Q: What does LDA give for RuNi2Cu (P-6m2, No. 187) (remark: doubtful: it includes the strain energy of another functional's geometry)?
A: The formation energy per atom is 0.10 eV/atom.

Q: What does vdW-DF2 give for Te substituting for S (site 1 of 3) in Zn2SSe (Cm) (1 in 9) (remark: doubtful: it includes the strain energy of another functional's geometry)?
A: The ΔE_sub is 1.09 eV.